hexagonal close-packed ruthenium by PBEsol + Boltzmann transport → phonon-limited resistivity at 373 K (along a) 8.51 μΩ cm, phonon-limited resistivity at 373 K (along c) 6.55 μΩ cm, phonon-limited resistivity at 373 K (averaged over directions) 7.74 μΩ cm
Au3In (Pmmn), with the a axis shorter than b by PBEsol + Boltzmann transport (remark: the same calculation in r2SCAN missed its lab check) → phonon-limited resistivity at 373 K (along a) 9.35 μΩ cm, phonon-limited resistivity at 373 K (along b) 13.0 μΩ cm, phonon-limited resistivity at 373 K (along c) 13.4 μΩ cm, phonon-limited resistivity at 373 K (averaged over directions) 11.6 μΩ cm
CoW2B2 (Immm, No. 71) by RPBE + Boltzmann transport (remark: the same calculation in r2SCAN missed its lab check) → phonon-limited resistivity at 373 K (along a) 25.9 μΩ cm, phonon-limited resistivity at 373 K (along b) 19.3 μΩ cm, phonon-limited resistivity at 373 K (along c) 35.1 μΩ cm, phonon-limited resistivity at 373 K (averaged over directions) 25.2 μΩ cm
Nb2B3 (Cmcm, No. 63) by r²SCAN + Boltzmann transport (remark: this method missed its lab check) → phonon-limited resistivity at 373 K (along a) 16.3 μΩ cm, phonon-limited resistivity at 373 K (along b) 22.6 μΩ cm, phonon-limited resistivity at 373 K (along c) 12.2 μΩ cm, phonon-limited resistivity at 373 K (averaged over directions) 16.0 μΩ cm
C40 niobium disilicide (P6222, No. 180) by r²SCAN + Boltzmann transport (remark: this method missed its lab check) → phonon-limited resistivity at 373 K (along a) 53.3 μΩ cm, phonon-limited resistivity at 373 K (along c) 28.4 μΩ cm, phonon-limited resistivity at 373 K (averaged over directions) 41.2 μΩ cm
CrB-type tantalum monoboride by PBEsol + Boltzmann transport (remark: the same calculation in r2SCAN missed its lab check) → phonon-limited resistivity at 373 K (along a) 14.7 μΩ cm, phonon-limited resistivity at 373 K (along b) 10.3 μΩ cm, phonon-limited resistivity at 373 K (along c) 9.89 μΩ cm, phonon-limited resistivity at 373 K (averaged over directions) 11.3 μΩ cm
LuSi (lutetium monosilicide) (Cmcm, No. 63) by r²SCAN + Boltzmann transport (remark: this method missed its lab check) → phonon-limited resistivity at 373 K (along a) 66.7 μΩ cm, phonon-limited resistivity at 373 K (along b) 40.2 μΩ cm, phonon-limited resistivity at 373 K (along c) 12.1 μΩ cm, phonon-limited resistivity at 373 K (averaged over directions) 24.5 μΩ cm
Zr2Al (I4/mcm) by r²SCAN + SOC + Boltzmann transport (remark: the same calculation in r2SCAN missed its lab check; the mean free path is too short for Boltzmann transport to be reliable) → phonon-limited resistivity at 373 K (along a) 67.4 μΩ cm, phonon-limited resistivity at 373 K (along c) 41.5 μΩ cm, phonon-limited resistivity at 373 K (averaged over directions) 55.8 μΩ cm
Rh2YSi2 (I4/mmm, No. 139) by r²SCAN + Boltzmann transport (remark: this method missed its lab check) → phonon-limited resistivity at 373 K (along a) 32.9 μΩ cm, phonon-limited resistivity at 373 K (along c) 15.4 μΩ cm, phonon-limited resistivity at 373 K (averaged over directions) 23.8 μΩ cm
In3Ni2 (P-3m1, No. 164) by RPBE + Boltzmann transport (remark: the same calculation in r2SCAN missed its lab check) → phonon-limited resistivity at 373 K (along a) 10.6 μΩ cm, phonon-limited resistivity at 373 K (along c) 16.0 μΩ cm, phonon-limited resistivity at 373 K (averaged over directions) 12.0 μΩ cm
Ni2ScSi2 (I4/mmm, No. 139) by r²SCAN + Boltzmann transport (remark: this method missed its lab check) → phonon-limited resistivity at 373 K (along a) 27.0 μΩ cm, phonon-limited resistivity at 373 K (along c) 14.1 μΩ cm, phonon-limited resistivity at 373 K (averaged over directions) 20.7 μΩ cm
WAl5 (P6322, No. 182) by r²SCAN + SOC + Boltzmann transport (remark: the same calculation in r2SCAN missed its lab check) → phonon-limited resistivity at 373 K (along a) 12.6 μΩ cm, phonon-limited resistivity at 373 K (along c) 19.4 μΩ cm, phonon-limited resistivity at 373 K (averaged over directions) 14.3 μΩ cm